Computed values

1. ScOCl (No. 129): HSE06+D3 computed lowest direct bandgap 5.82 eV, volumetric mass density 3.46 g/cc, decomposition energy ΔEd (compound minus competing phases) 95 meV/atom
2. Mo2ScKO8 (No. 164): HSE06 computed lowest direct bandgap 5.18 eV